DFT results

BiIn (P4/nmm, tetragonal), Hf_In center, site fraction 1/16 by r2SCAN meta-GGA (remark: doubtful) => substitutional energy 0.41 eV
GeMg₂PtSr (I4mm, tetragonal), Ag_Mg center, site fraction 1/10 by r2SCAN meta-GGA => substitutional energy 0.80 eV
MoN (P3m1, trigonal), Mo-site vanadium, site fraction 1/18 by GAM (remark: doubtful: it includes the strain energy of another functional's geometry) => substitutional energy -1.85 eV
Al₄MnNi₂ (R3̄m, rhombohedral), Ag_Ni center, site fraction 1/8 by r2SCAN meta-GGA (remark: doubtful: it includes the strain energy of another functional's geometry) => substitutional energy 1.81 eV
Sn3S4Se2 (P3m1), Cl substituting for Se (site 1 of 2), 1 in 14 by r2SCAN+D3(BJ)-ATM (remark: doubtful) => substitutional energy -0.77 eV
Mg₂Th (Fd3̄m, cubic), La_Th center, site fraction 1/8 by GGA-PBEsol => substitutional energy -0.36 eV
thortveitite (O₇Sc₂Si₂) (C2/m, monoclinic), Ta_Sc center, site fraction 1/6 by DFT-LDA (remark: doubtful: it includes the strain energy of another functional's geometry) => substitutional energy 5.66 eV
SrLuCuSe3 (Cmcm), S substituting for Se (5-fold site), 1 in 18 by GGA-PBEsol => substitutional energy -0.33 eV
TiSnS2Se2 (Cm), P substituting for S (site 3 of 3), 1 in 12 by GGA-PBEsol => substitutional energy 1.38 eV
As₄Cu₂Mg₂Sr₃ (P3̄m1, trigonal), In_Mg center, site fraction 1/8 by vdW-DF3-opt2 (remark: doubtful: it includes the strain energy of another functional's geometry) => substitutional energy 1.72 eV
ilmenite CdSnO3 (R-3), Ge substituting for O, 1 in 24 by HSE06 hybrid DFT => substitutional energy 6.40 eV
PdSc₂Zn₅ (P2₁/m, monoclinic), Hf_Sc center (10-fold site), site fraction 1/8 by r2SCAN meta-GGA => substitutional energy 0.52 eV